## MgSiP2 (space group Pna21)
LDA results
calculated band gap: 1.7 eV
measured: MgSiP2 (chalcopyrite, I-42d): band gap = 2.03 eV

## tetragonal iron arsenide Fe2As (space group P4/nmm, tetragonal)
PBEsol results
magnetic moment: 1.1 μB per atom

## TiCrC2 (space group R-3m), (10-10) surface, 3.4 Å film
PBEsol results
remark: doubtful
work function: 4.0 eV

## Cu2SnS3 (space group Cc), (010) surface, 11.4 Å film
r2SCAN+rVV10 results
electron affinity: 4.8 eV

## YNbO4 (space group P2/c), (010) surface, 10.8 Å film
PBE results
remark: doubtful: it includes the strain energy of another functional's geometry
surface energy: 1.2 J/m²

## orthorhombic platinum nickel silicide PtNiSi2 (space group Pmc2_1, orthorhombic)
SCAN results
density of states within about 0.4 eV of the Fermi level: 0.276 states/eV per atom

## triclinic V2Bi2O7Cl (space group P1, triclinic), middle pair
r2SCAN results
net spin moment of the cell: 2 μB
largest spin moment on one atom: 0.700 μB
interaction energy of the pair (negative for attraction): -0.073 eV

## indium tantalum oxide InTaO4, (001) slab, around 8 angstroms thick, outermost oxygen swapped out for tellurium
HSE06@PBE results
calculated smallest direct gap: 1.177 eV